DFT results

clean InN(000-1) 2x2, In adatom model, reaction Ga(CH3)3(g) → Ga(CH3)2* + CH3* (dissociative adsorption; Ga(CH3)2 goes to the N rest atom and CH3 to the In adatom) at an adatom and the nearest rest atom (bare In and bare N), surface cell area 1.30 nm² by r2SCAN+rVV10 → Ga-N distance at the transition state (a bond that the reaction forms) 1.96 Å, C-In distance at the transition state (a bond that the reaction forms) 2.54 Å, Ga-C distance at the transition state (a bond that the reaction breaks) 2.13 Å, lower bound on the transition state's imaginary frequency 129 cm-1